DFT results

crystal & symmetry & case & method & density of states within about 0.4 eV of the Fermi energy [states/eV per atom] \\
\hline
Al6NbTi & C2/m & - & r²SCAN+D3(BJ) & 0.299 \\
In2AgNa3 & Fd-3m & Zn_Ag center, 1-in-4 replacement & DFT (r2SCAN) & 0.331 \\
Mo2Pt3Au3 & P4mm & - & DFT (r2SCAN) & 1.473 \\
Nb4CN & P2_1/m & - & DFT (r2SCAN) & 0.411 \\